Computed values

With r2SCAN+U, we obtain for Mn6(P3O10)(P2O7)2 (P21/m) a mean Bader atomic volume of manganese of 10.1 Å³, a mean Bader atomic volume of phosphorus of 2.8 Å³ and a mean Bader atomic volume of oxygen of 14.7 Å³.
With r²SCAN, we obtain for CaNiAl9 (P63/mmc) a mean Bader atomic volume of calcium of 15.1 Å³, a mean Bader atomic volume of nickel of 30.3 Å³ and a mean Bader atomic volume of aluminum of 16.4 Å³.
With r2SCAN+rVV10, we obtain for K3Ce2DySe6 (C2/m) a mean Bader atomic volume of potassium of 21.5 Å³, a mean Bader atomic volume of cerium of 21.4 Å³, a mean Bader atomic volume of dysprosium of 16.8 Å³ and a mean Bader atomic volume of selenium of 39.7 Å³.
With r²SCAN, we obtain for Rb3B6O10Br (R3m) a mean Bader atomic volume of rubidium of 25.1 Å³, a mean Bader atomic volume of boron of 1.4 Å³, a mean Bader atomic volume of oxygen of 15.0 Å³ and a mean Bader atomic volume of bromine of 43.1 Å³.
Calculations on AlAgLa (P-62m) with r²SCAN yield a mean Bader atomic volume of lanthanum of 23.7 Å³, a mean Bader atomic volume of silver of 27.3 Å³ and a mean Bader atomic volume of aluminum of 20.4 Å³.
With r²SCAN, we obtain for AlCa6N5 (P63/mcm) a mean Bader atomic volume of calcium of 13.8 Å³, a mean Bader atomic volume of aluminum of 6.4 Å³ and a mean Bader atomic volume of nitrogen of 23.6 Å³.
With r²SCAN, we obtain for LaY2Mg2 (Cmcm) a mean Bader atomic volume of lanthanum of 32.9 Å³, a mean Bader atomic volume of yttrium of 27.7 Å³ and a mean Bader atomic volume of magnesium of 31.3 Å³.
Calculations on IrSr (P63/mmc) with r²SCAN yield a mean Bader atomic volume of strontium of 20.6 Å³ and a mean Bader atomic volume of iridium of 34.3 Å³.
Calculations on Zr6Co2Ir (Immm) with r²SCAN yield a mean Bader atomic volume of zirconium of 16.9 Å³, a mean Bader atomic volume of cobalt of 19.1 Å³ and a mean Bader atomic volume of iridium of 30.8 Å³.
Calculations on TiVP2O8 (P1) with r2SCAN+U yield a mean Bader atomic volume of titanium of 7.2 Å³, a mean Bader atomic volume of vanadium of 10.5 Å³, a mean Bader atomic volume of phosphorus of 2.8 Å³ and a mean Bader atomic volume of oxygen of 15.2 Å³.
With r2SCAN+U, we obtain for MnCoO3 (R-3) a mean Bader atomic volume of cobalt of 8.9 Å³, a mean Bader atomic volume of manganese of 6.7 Å³ and a mean Bader atomic volume of oxygen of 11.0 Å³.
Calculations on Tl3Bi3NpS8 (R-3m) with r2SCAN+rVV10 yield a mean Bader atomic volume of thallium of 30.6 Å³, a mean Bader atomic volume of bismuth of 22.1 Å³, a mean Bader atomic volume of neptunium of 19.2 Å³ and a mean Bader atomic volume of sulfur of 29.5 Å³.
With r2SCAN+rVV10, we obtain for Sr2SiS4 (Pnma) a mean Bader atomic volume of strontium of 19.7 Å³, a mean Bader atomic volume of silicon of 5.8 Å³ and a mean Bader atomic volume of sulfur of 36.7 Å³.
With r2SCAN+U+rVV10, we obtain for CuNaK2Cl5 (Cmc21) a mean Bader atomic volume of potassium of 20.3 Å³, a mean Bader atomic volume of sodium of 9.4 Å³, a mean Bader atomic volume of copper of 12.0 Å³ and a mean Bader atomic volume of chlorine of 31.8 Å³.
With r²SCAN, we obtain for Ru4FeV3 (R-3m) a mean Bader atomic volume of vanadium of 9.1 Å³, a mean Bader atomic volume of iron of 10.6 Å³ and a mean Bader atomic volume of ruthenium of 17.1 Å³.
With r²SCAN, we obtain for Ga3Cr4Ti2C3 (C2/c) a mean Bader atomic volume of titanium of 9.4 Å³, a mean Bader atomic volume of chromium of 9.8 Å³, a mean Bader atomic volume of gallium of 18.0 Å³ and a mean Bader atomic volume of carbon of 10.6 Å³.
With r²SCAN, we obtain for GaNbS2 (P-6m2) a mean Bader atomic volume of gallium of 23.3 Å³, a mean Bader atomic volume of niobium of 12.8 Å³ and a mean Bader atomic volume of sulfur of 21.3 Å³.
Calculations on Pt2ZrSi (Cmcm) with r²SCAN yield a mean Bader atomic volume of platinum of 20.4 Å³, a mean Bader atomic volume of zirconium of 13.0 Å³ and a mean Bader atomic volume of silicon of 10.6 Å³.
With r²SCAN, we obtain for Ir2Rh (Immm) a mean Bader atomic volume of rhodium of 12.9 Å³ and a mean Bader atomic volume of iridium of 14.6 Å³.
Calculations on Al7Cu2Sr3 (R-3m) with r²SCAN yield a mean Bader atomic volume of strontium of 19.1 Å³, a mean Bader atomic volume of copper of 22.6 Å³ and a mean Bader atomic volume of aluminum of 20.9 Å³.
Calculations on Au3IrSc4 (P4/mmm) with r²SCAN yield a mean Bader atomic volume of scandium of 10.6 Å³, a mean Bader atomic volume of iridium of 26.1 Å³ and a mean Bader atomic volume of gold of 26.9 Å³.
With r²SCAN, we obtain for Y10Ge3Sb3 (P-62m) a mean Bader atomic volume of yttrium of 19.5 Å³, a mean Bader atomic volume of germanium of 35.9 Å³ and a mean Bader atomic volume of antimony of 39.0 Å³.
Calculations on InAu4Ti3 (P4/mmm) with r²SCAN yield a mean Bader atomic volume of titanium of 10.9 Å³, a mean Bader atomic volume of gold of 22.7 Å³ and a mean Bader atomic volume of indium of 17.6 Å³.
With r2SCAN+rVV10, we obtain for VCs4Po4 (P42/nmc) a mean Bader atomic volume of cesium of 44.1 Å³, a mean Bader atomic volume of vanadium of 14.2 Å³ and a mean Bader atomic volume of polonium of 64.6 Å³.
With r²SCAN, we obtain for Zn3Cu2 (P-3m1) a mean Bader atomic volume of copper of 13.5 Å³ and a mean Bader atomic volume of zinc of 14.5 Å³.
With r2SCAN+rVV10, we obtain for Pb2Cs2Te2Se (C2/m) a mean Bader atomic volume of cesium of 41.9 Å³, a mean Bader atomic volume of lead of 32.9 Å³, a mean Bader atomic volume of tellurium of 55.5 Å³ and a mean Bader atomic volume of selenium of 41.8 Å³.
Calculations on NbMnRuRh (F-43m) with r²SCAN yield a mean Bader atomic volume of niobium of 12.8 Å³, a mean Bader atomic volume of manganese of 10.9 Å³, a mean Bader atomic volume of ruthenium of 18.1 Å³ and a mean Bader atomic volume of rhodium of 18.0 Å³.
With r²SCAN, we obtain for HfCaO3 (R-3c) a mean Bader atomic volume of calcium of 12.3 Å³, a mean Bader atomic volume of hafnium of 9.7 Å³ and a mean Bader atomic volume of oxygen of 14.2 Å³.
With r2SCAN+rVV10, we obtain for Ba2CdSbP (P21/m) a mean Bader atomic volume of barium of 30.6 Å³, a mean Bader atomic volume of cadmium of 27.4 Å³, a mean Bader atomic volume of antimony of 51.8 Å³ and a mean Bader atomic volume of phosphorus of 36.6 Å³.
Calculations on T2-phase Nb5GeB2 with r²SCAN yield a mean Bader atomic volume of niobium of 14.7 Å³, a mean Bader atomic volume of germanium of 19.0 Å³ and a mean Bader atomic volume of boron of 11.3 Å³.
With r2SCAN+rVV10, we obtain for TaNb2WSe8 (Imm2) a mean Bader atomic volume of tantalum of 13.6 Å³, a mean Bader atomic volume of niobium of 13.7 Å³, a mean Bader atomic volume of tungsten of 15.1 Å³ and a mean Bader atomic volume of selenium of 25.7 Å³.
Calculations on Sn5Ir3Sr2 (Ibam) with r²SCAN yield a mean Bader atomic volume of strontium of 18.7 Å³, a mean Bader atomic volume of iridium of 26.5 Å³ and a mean Bader atomic volume of tin of 22.8 Å³.